Simulation summary

According to harmonic transition-state theory on r2SCAN+rVV10//rev-vdW-DF2, the step SiH$_3$Cl* → SiH$_2$Cl* + H* on EtCp-precovered NiSi(111) (Ni/Si termination, 1.9 EtCp nm⁻²) (surface cell area 1.54 nm²) (remark: the same calculation in rev-vdW-DF2 missed its lab check on clean surfaces' barriers; no saddle, as the path falls straight to the products) has a log₁₀(k_−1/s⁻¹), reverse step, per site with θ = 1 for each reacting adsorbate, T = 300 °C of 0.8 and a common logarithm of the reaction probability per surface collision from the gas phase at 300 °C, layer blocking not included of -0.1.